DFT results

An interstitial Si atom in ScRhAl5 in P4/mmm was studied in r2SCAN meta-GGA (remark: with one Al atom pushed out of its site, sensitive to the k-mesh, with the framework broken), where its binding energy of a single interstitial Si atom equals -1.77 eV. A Si interstitial in higher manganese silicide Mn4Si7 was studied in r2SCAN meta-GGA (remark: may include the filling of a band, with the framework broken), where its binding energy of a single interstitial Si atom equals -3.67 eV. An interstitial Si atom in Ni8Pd3As4 in Fm-3m was studied in r2SCAN meta-GGA, where its binding energy of a single interstitial Si atom equals -1.69 eV, its relaxation volume of one Si interstitial equals 21.5 Å3 and its Si-induced change in net cell magnetic moment (one atom added) equals 0.00 μB. An interstitial Si atom in HgCd4Te5 in R3m was studied in r2SCAN+rVV10 (remark: for that concentration alone, with the framework broken), where its binding energy of a single interstitial Si atom equals -1.96 eV. Interstitial Si in IrZn15 in P-6m2 was studied in r2SCAN meta-GGA (remark: for that concentration alone, with the framework broken), where its binding energy of a single interstitial Si atom equals -1.34 eV. Within r2SCAN meta-GGA, an interstitial Si atom in Ti3RhN in Cmcm (remark: sensitive to the k-mesh) is found to have a binding energy of a single interstitial Si atom of -2.04 eV. Within r2SCAN meta-GGA, an interstitial Si atom in ZrTi4N6 in Cmcm is found to have a binding energy of a single interstitial Si atom of -0.44 eV, a relaxation volume of one Si interstitial of 9.9 Å3 and a Si-induced change in net cell magnetic moment (one atom added) of 0.00 μB. Within r2SCAN meta-GGA, an interstitial Si atom in BaNi12B6 in R-3m (remark: with one B atom pushed out of its site, with the framework broken) is found to have a binding energy of a single interstitial Si atom of -0.51 eV. Within r2SCAN meta-GGA, an interstitial Si atom in CoCN2 in P6_3/mmc (remark: with the framework broken) is found to have a binding energy of a single interstitial Si atom of -1.55 eV. Within r2SCAN meta-GGA, an interstitial Si atom in SrNbO3 in Pnma (remark: with one O atom pushed out of its site) is found to have a binding energy of a single interstitial Si atom of -5.17 eV and a relaxation volume of one Si interstitial of 17.6 Å3. Interstitial Si in Ba6La2Fe4O15 in Cc was studied in r2SCAN+U (remark: with one Fe atom pushed out of its site, with the framework broken), where its binding energy of a single interstitial Si atom equals 1.38 eV. Within r2SCAN meta-GGA, an interstitial Si atom in ZrTiN in Pmmn is found to have a binding energy of a single interstitial Si atom of -0.40 eV, a relaxation volume of one Si interstitial of 19.2 Å3 and a Si-induced change in net cell magnetic moment (one atom added) of 0.00 μB.